First-principles data

formula, case, method, remark, O 1s BE shift (initial state only) vs. mean O BE of the defect-free film [eV], initial-state ΔBE(O 1s) vs. the same atom without the defect [eV]
non-crystalline In-Ga oxide of metal composition In:Ga = 1:1, "O atom (bonded to 4 In; to 3 In without the defect; 2.62 Å from the defect) at interstitial H (charge -1; as H on metal; nearest metals Ga at 1.7 Å, In at 2.0 Å, In at 2.7 Å, Ga at 3.0 Å and In at 3.6 Å)", DFT (r2SCAN), "not checked against measurements; a learned potential made the glass; usually not the lowest form at this charge; without the cell's charged background, about 0.2 eV higher per unit of positive charge; with the core hole its sign may differ", 0.20, 0.25